First-principles data

compound, symmetry, case, theory, remark, result
pristine rhodium (111) substrate, -, "surface Rh atom (bonded to 9 Rh, and to I and Ti of the adsorbate; 0.1 Å above the adsorbate-free surface's top heavy atom; one of 4 alike) beside intact adsorbed TiI4, adsorbate coverage of 1.01 per nm²", r²SCAN+rVV10, "partly dissociated, with a bond stretched by over 18%; at best metastable, as a reacted form is lower", shortest bond length Rh-Rh 2.66 Å; longest bond length Rh-Rh 2.75 Å; bond length Rh-I (to the adsorbate) 2.63 Å; bond length Rh-Ti (to the adsorbate) 2.74 Å
hafnon (hafnium orthosilicate), -, "phosphorus–aluminum defect pair (P_Si–Al_Si), charge -1, spin 1/2, about C1 symmetry, nucleus: Al with 4 O at 1.72 to 1.73 Å, part of the defect, 3.75 Å from the atom with the most spin", DD-PBE0 on HSE06 geometries, this charge is never the stable one, quadrupole coupling eQVzz/h of ²⁷Al -9.74 MHz; net spin on the atom (in its Voronoi cell) 0.000 electrons
the gas-phase protolysis Ti(NH2)2I2 + NH3 → Ti(NH2)3I + HI, -, -, ωB97X-D3(BJ), -, "activation entropy at 298 K and 1 bar (from separated reactants, singlet path) -151.8 J/(mol K); zero-point contribution to the activation enthalpy (from separated reactants, singlet path) -7.7 kJ/mol"
α-cristobalite SiO2(101) with 4.9 Q³ silanols/nm², -, "O atom (in C2H7NOSb; bonded to H and Sb; accepting an H bond from O) of the adsorbed product of the step O-Sb(NMe2)2* + H2O → O-Sb(NMe2)(OH)* + HNMe2 (earlier: Sb(NMe2)3 binds at O-H and loses NMe2 as HNMe2), adsorbate coverage of 0.61 per nm²", r²SCAN+rVV10, the product may have lower forms, bond length O-H 0.97 Å; bond length O-Sb 1.98 Å; hydrogen-bond length from H to its acceptor (accepted from O) 1.72 Å; height above the adsorbate-free surface's top heavy atom 1.4 Å
"(111)-oriented CoSi2 with a bare surface ending in the atomic planes Si, Co, Si", -, "Ga atom (in a molecule with no bond to the surface; bonded to 3 C) of intact adsorbed GaEt3, adsorbate coverage of 0.91 per nm²", PBEsol ΔSCF on r²SCAN+rVV10 geometries, "its lab check passed, but had no case like this; its calibration, in a metal, may not carry over; at best metastable, as a reacted form is lower; a charge-transfer final state, so the main line may lie higher", "core-level Ga 2p3/2 binding energy (from the Fermi level, calibrated to one measured line) 1115.10 eV"
Al2SiO5 film on the GaN(0001) substrate, -, added F atom (bonded to 1 Ga at 1.84 Å and 1 Al at 2.10 Å with an angle of 149°; 0.7 Å into the amorphous Al2SiO5 from the interface at the Ga face (0001) of GaN) at a Ga dangling bond (backed by three N) with added F (charge 0; 0.2 Å into the GaN from the interface at the Ga face (0001) of GaN) in a stack, HSE06 ΔSCF, atoms' shifts narrowly missed their lab check; one small model of the interface, "core-level F 1s binding energy (from the valence band maximum of GaN, calibrated to one measured line) 682.58 eV"
amorphous indium zinc oxide with an atomic In:Zn ratio of 2:1, -, "In atom (bonded to 4 O and 1 H; to 6 O without the defect; 1.92 Å from the defect) at interstitial H (charge -1; as H on metal; nearest metals In at 1.9 Å, In at 1.9 Å, In at 2.5 Å, In at 3.1 Å and In at 3.4 Å)", DFT-r2SCAN, "such values missed their lab check, which had only other elements; a learned potential made the glass; the structure isn't a minimum in HSE06; usually not the lowest form at this charge; includes a lasting rearrangement of the glass", quadrupole coupling C_Q of ¹¹⁵In 218 MHz; field-gradient asymmetry η 0.28
MgBr2 on SnSe2 in antiparallel stacking halfway between AbC AcB and AbC BaC, -, "stacking listed bottom to top, anions in uppercase, layers strained to a common in-plane lattice constant", HSE06-D3(BJ) on r²SCAN+rVV10 geometries, not checked against measurements, electrostatic potential step (vacuum above minus below) 83.4 mV
B-niobium(V) oxide, -, gallium-on-niobium substitution, DFT-r2SCAN, -, displacement of the Ga atom from the lattice site (charge 0) 0.18 Å
SiBr2I* dissociation to SiBr2* and I* on Mo/Si-terminated t-MoSi2(110), -, -, optB88-vdW//rev-vdW-DF2, the same calculation in rev-vdW-DF2 missed its lab check; further bonds break past the saddle, activation barrier from the adsorbed reactant 0.13 eV
reaction Ru(CH2CHCHCH2)(PhEt)* → Ru(CH2CHCHCH2)* + PhEt* on Ru(10-15) precovered with 5.9 CO per nm², -, "1.69 nm² cell, PhEt: ethylbenzene", rev-vdW-DF2, this method missed its lab check on clean surfaces' barriers; an adsorbed state may be short-lived; the saddle is mainly another motion than the bond's breaking, activation barrier from the adsorbed reactant 0.05 eV
hydrogen-covered 2×1 silicon (001) surface, -, "band of the bend of SiH bonded to three Si (2 modes per cell) at the reacting site before the step H* + H* → H2(g) (at neighbouring atoms of two dimers in one row (Si-H and Sn-H)), 2.4 nm² surface cell", r²SCAN+rVV10, -, harmonic wavenumber (intensity-weighted mean) 617 cm-1; harmonic wavenumber with D in place of H 457 cm-1
"near-interface Ge dangling bond backed by three O, GeO2 on Ge(001)", -, "3.7 Å into the amorphous GeO2 from interface 2, total charge 0, reaction: Ge• + H2O → Ge-OH + H", DFT-HSE06, "one path at one site in one model; the released atom ends up bonded, not free; the reactants have a lower arrangement; not checked against measurements", forward barrier 1.69 eV; reaction energy (final less initial state) 0.08 eV
IGZO, P2/m, "tungsten–magnesium defect pair (W_In–Mg_Zn), Ga and Zn ordered in rows, charge +1, spin 1, on the In site with 6 O at a mean 2.19 Å, about C1 symmetry, nucleus: Mg with 5 O at 1.96 to 2.21 Å, part of the defect, 3.57 Å from the atom with the most spin", DFT-HSE06, sensitive to the k-mesh; the isotropic part lacks core polarization, principal ²⁵Mg hyperfine value (smallest in size) -0.33 MHz; principal ²⁵Mg hyperfine value (middle in size) -0.35 MHz; principal ²⁵Mg hyperfine value (largest in size) -0.68 MHz
trimolybdenum silicide, Pm-3n, "dissolved Au, chemical potentials bounded by the elemental phases or spontaneous vacancy formation, competing compounds not considered", DFT-r2SCAN, this method missed its lab check; this route is in doubt, "equilibrium activation energy of diffusion by Mo vacancies, from its most stable site (Mo-rich) 6.08 eV; equilibrium activation energy of diffusion by Mo vacancies, from its most stable site (Si-rich) 3.87 eV"
"β-phase Si3N4(0001) with mixed surface termination, 6.0 NH2 plus 6.0 NH per nm²", -, "etch step (*N)2(*NH)SiF + HF(g) + H2O(g) → (*N)(*NH)SiF2 + *NH + H2O(g) (HF breaking the Si-N back bond (to *N), with H2O as the proton's relay), 1.50 nm² supercell", rev-vdW-DF2//r²SCAN+rVV10, r2SCAN+rVV10 missed its lab check on barriers; a barrierless path may exist; a higher saddle may lie on the way; the saddle covers only a later part of the step, activation barrier (from the adsorbed state) 1.27 eV; transition-state energy (relative to the separated reactants) -0.02 eV